DFT results

Pd₂Al₃ [P3̄m1, #164], missing Pd atom | PBEsol + dilute-defect thermodynamics with r2SCAN vibrations (remark: the same calculation in r2SCAN missed its lab check on diffusion in compounds) | log10 of the equilibrium concentration per lattice site at 400 °C (stoichiometric crystal): -7.2 | log10 of the equilibrium concentration per lattice site at 400 °C (0.2 at.% excess Al): -6.7 | log10 of the equilibrium concentration per lattice site at 400 °C (0.2 at.% excess Pd): -7.8
gaseous AlMe2(NMe2), name: (dimethylamido)dimethylaluminium | CCSD(T)//ωB97X-D3(BJ) (remark: not checked against measurements; the ion is at best metastable) | adiabatic electron affinity: -0.18 eV | anion vertical detachment energy: 0.46 eV
molybdenum [Im3̄m, #229], ledge along [011̄] characteristic of vicinal planes tilted towards (111) from the (211) face, one atomic layer in height, derived from (322) without reconstruction, steps separated by terraces of width 9.0 Å | r2SCAN+rVV10 on rescaled PBEsol geometries (remark: this method missed its lab check; depends on the convention for the terraces' area, here their perpendicular projection) | step formation energy per period: 364 meV | step formation energy per length: 81.7 meV/Å
Ru(acac)3 adsorbed on Ru(0001) precovered with 1.3 acac per nm², 1.59 nm² cell, acac: acetylacetonate | rev-vdW-DF2 | longest C-O bond length within the adsorbate: 1.43 Å
monoclinic (P21/c) Hf₀.₅Zr₀.₅O₂ where Nb occupies 6.25% of the cation sites and N occupies 3.12% of the anion sites, σ = 0, single SQS configuration, Hf₁₅Zr₁₅Nb₂O₆₂N₂ | LDA | mean static permittivity (at fixed strain): 19.2 | lowest principal static permittivity (at fixed strain): 15.6 | middle principal static permittivity (at fixed strain): 20.1 | highest principal static permittivity (at fixed strain): 21.8
bare RuAl(110), surface Ru atom (bonded to 6 Al and 4 Ru, and to 2 Cl of the adsorbate; 0.2 Å above the adsorbate-free surface's top heavy atom) beside reacted SnCl4 (split into Cl2Sn (on Ru) and 2 × Cl (on Al and Ru)), coverage 1.00 per nm² | PBEsol ΔSCF on r2SCAN+rVV10 geometries (remark: its lab check passed, but had no case like this; other products may be lower) | core-level Ru 3d5/2 binding-energy shift (relative to the substrate's own line): 0.20 eV
coincidence interface of Ir(111) with O-terminated α-quartz SiO2(0001), near-coincidence 13:4 cell, rotated through 13.9°, SiO₂ layer under -0.4% and -0.4% in-plane strain | r²SCAN (remark: an idealized interface; the partner has distorted) | shortest Ir-O distance across the interface: 1.94 Å | shortest Ir-Si distance across the interface: 3.01 Å
gaseous AlMe2(dmae), name: (2-dimethylaminoethoxo)dimethylaluminium | ωB97X-D3(BJ) | smallest C-Al-O angle: 116 degrees | largest C-Al-O angle: 117 degrees | N-Al-O angle: 88 degrees